When a neutral In vacancy in InAlPSb in P3m1 (36-atom cell, from the pure elements) is calculated with LDA (remark: doubtful: it includes the strain energy of another functional's geometry), the defect formation energy is 0.99 eV.

When InGaTe5 in Cmc21 is calculated with HSE06+D3, the average distance from In to its 4 nearest neighbors is 2.807 Å.